cubic gadolinium digermanate (600 K) was studied in r2SCAN meta-GGA, where its phonon frequency at which cumulative κ_lat reaches 50% of the total equals 64 cm^-1 and its phonon frequency at which cumulative κ_lat reaches 90% of the total equals 253 cm^-1.